With PBE, we obtain for TaNbCN (space group Pm) (+2% isotropic strain within the (001) plane) an electronic DOS in a window of about ±0.2 eV centered on the Fermi energy of 0.560 states/eV per atom.
With AM05, we obtain for Ca$_{3}$BaS (space group Pm$\bar{3}$m) an electronic DOS in a window of about ±0.2 eV centered on the Fermi energy of 1.179 states/eV per atom.